First-principles data

[r2SCAN on HSE06 geometries] zinc-blende gallium monoarsenide, Ga_As–B_Ga complex, charge -1, spin 1/2, about Cs symmetry, nucleus: As with 4 Ga at 2.45 to 2.46 Å, 4.1 Å from the atom with the most spin, mean of 2 alike (remark: the isotropic part lacks core polarization; in a test radical the isotropic part was over 25% off the all-electron value): isotropic ⁷⁵As hyperfine coupling a = 16.1 MHz, axial ⁷⁵As hyperfine coupling b (A∥ = a + 2b) = 6.94 MHz